Ir2CoTi (P4/mmm) by r2SCAN -> bulk modulus B_0 255 GPa
Pd3Ni (I4/mmm) by r2SCAN -> absorptive part of the interband relative permittivity at 3 eV 10, absorptive part of the interband relative permittivity at 5 eV 5.0
LaCu6Al5 (Fddd) by r2SCAN -> Fermi-level density of states 0.20 per eV per atom
YLa2As2 (P4/mbm) by r2SCAN+rVV10 -> V/N 27.1 Å3/atom
InCuRhCa2 (Imm2) by r2SCAN -> plasma energy 4.59 eV, square root of the mean-square Fermi velocity 5.75 ×10⁵ m/s, ρ_0λ product 14.3 ×10⁻¹⁶ Ω m², minimum plasma energy ħω_p 3.54 eV, max. plasma freq. 6.13 eV, ρλ along the most favorable axis 8.94 ×10⁻¹⁶ Ω m²
BaMgPd (Pnma) by r2SCAN -> L* value 74, CIELAB a* (+ red, − green) 7, CIELAB b* (+ yellow, − blue) 0.00, CIELAB chroma 7
NpU2Cs3Se6 (C2/m) by r2SCAN+rVV10 -> U 6d PDOS at E_F (states/eV/U atom) 0.023, U 5f PDOS at E_F (states/eV/U atom) 0.47, Np 6d PDOS at E_F (states/eV/Np atom) 0.026, Np 5f PDOS at E_F (states/eV/Np atom) 0.018, Se 4p PDOS at E_F (states/eV/Se atom) 0.009
SnY4AsS2 (Imma) by r2SCAN -> volume-normalized absorption cross section of a small nanosphere in water (400–700 nm) 16 μm²/μm³, volume-normalized absorption cross section of a small nanosphere in water (700–1350 nm) 10 μm²/μm³
Np2YK3S6 (C2/m) by HSE06 -> calculated minimum direct band gap 1.78 eV
gillespite-type CrSrSi4O10 by r2SCAN+U -> bulk modulus B_0 99 GPa
AlTiPt2 (I4/mmm) by r2SCAN -> Al quadrupolar coupling constant C_Q (absolute value) 4.14 MHz, highest Al NQR frequency 1.24 MHz
AuPd4Ba7 (Cm) by r2SCAN -> calculated E_g^SOC 0.00 eV
SrB3O7H3 (P2_1/c) by r2SCAN -> H 1s orbital occupancy per atom 0.4, VBM-referenced center of mass of the occupied H 1s partial DOS -5.96 eV, B 2p orbital occupancy per atom 1.1, VBM-referenced center of mass of the occupied B 2p partial DOS -4.92 eV, O 2p orbital occupancy per atom 5.0, VBM-referenced center of mass of the occupied O 2p partial DOS -2.78 eV
AuIrLa2C (P4/mmm) by r2SCAN -> shear elastic modulus 43.0 GPa, Young's modulus of elasticity 114 GPa, Poisson's ratio 0.32, ρ 10.1 g/cm^3, K 102 GPa, universal elastic anisotropy index 3.1
Sr2Pt6AlP (R-3m) by r2SCAN -> Sr 4d PDOS at E_F (states/eV/Sr atom) 0.17, Pt 5d PDOS at E_F (states/eV/Pt atom) 0.36, Al 3p PDOS at E_F (states/eV/Al atom) 0.14, P 3p PDOS at E_F (states/eV/P atom) 0.19
BiPbAgF6 (P-31c) by r2SCAN -> distance to the convex hull 102 meV/atom, crystal binding energy relative to isolated atoms 3.66 eV/atom, ρ 6.36 g/cm^3, ΔE_f with SOC -2.077 eV/atom
SmOs2B2 (Fddd) by r2SCAN -> Sm 5d PDOS at E_F (states/eV/Sm atom) 0.18, Os 5d PDOS at E_F (states/eV/Os atom) 0.53, B 2p PDOS at E_F (states/eV/B atom) 0.093
In3Au2PtY3 (P-62m) by r2SCAN -> N(E_F) including spin-orbit coupling 0.44 per eV per atom
Rh2Mg3Sr2 (C2/m) by r2SCAN -> plasma energy 3.75 eV, square root of the mean-square Fermi velocity 4.90 ×10⁵ m/s, ρ_0λ product 18.3 ×10⁻¹⁶ Ω m², minimum plasma energy ħω_p 3.33 eV, max. plasma freq. 3.96 eV, ρλ along the most favorable axis 15.4 ×10⁻¹⁶ Ω m²
C17H10FN3O2 (P-1) by r2SCAN+rVV10 -> E_f -0.10 eV/atom
Fe2Ge3 (R-3c) by r2SCAN -> average Bader volume per Fe atom 12.2 Å3, average Bader volume per Ge atom 17.8 Å3
SnAu5Ca6 (Immm) by r2SCAN -> absorptive part of the interband relative permittivity at 0.5 eV 46, absorptive part of the interband relative permittivity at 0.75 eV 39, absorptive part of the interband relative permittivity at 1 eV 37, absorptive part of the interband relative permittivity at 1.25 eV 26, absorptive part of the interband relative permittivity at 1.5 eV 11, absorptive part of the interband relative permittivity at 2 eV 5.0
CrAcOSe2 (C2/m) by r2SCAN -> V_zz(Ac) 20.5 ×10²¹ V/m², Ac quadrupolar asymmetry parameter η_Q 0.63, V_zz(O) 4.02 ×10²¹ V/m², O quadrupolar asymmetry parameter η_Q 0.19, O quadrupolar coupling constant C_Q (absolute value) 2.49 MHz, highest O NQR frequency 0.741 MHz
C6H10GdN3O11P2 (C2/c) by r2SCAN+rVV10 -> conduction-band density-of-states effective mass 6.8 mₑ, effective density of states in the conduction band at 300 K 4.5e+20 cm^-3, E(next same-spin CB) − E(lowest CB) 0.00 eV, absolute energy difference between the majority- and minority-spin conduction band edges 0.01 eV, effective mass (holes) 13 mₑ, effective hole mass for density of states calculations 9.6 mₑ
NiCu2O2 (C2/c) by r2SCAN+U -> pressure derivative of the band gap 22.1 meV/GPa, calculated slope of E_g versus the natural logarithm of volume -1.30 eV, d(log moment)/d(log volume) 0.12, K 58.6 GPa
YAsP4 (P2_1/m) by HSE06 -> calculated minimum direct band gap 1.26 eV, calculated E_g^SOC 0.79 eV
C8H16N6S2 (C2/c) by r2SCAN+rVV10 -> bulk modulus B_0 11 GPa
Al5IrY (P4/mmm) by r2SCAN -> V/N 18.1 Å3/atom
Na2GeSiS4 (Pmn21) by r2SCAN -> E(VB) − E(VB−1) 0.00 eV
YLa2CaAs4 (P2/m) by r2SCAN+rVV10 -> average Bader charge of Ca 1.43 e, average Bader charge of La 1.66 e, average Bader charge of Y 1.83 e, average Bader charge of As -1.64 e
Ag2PtPd2 (R-3m) by r2SCAN -> net spin moment 0.14 μB per atom
RhNbTa4 (Cmmm) by r2SCAN -> Fermi-level density of states 0.53 per eV per atom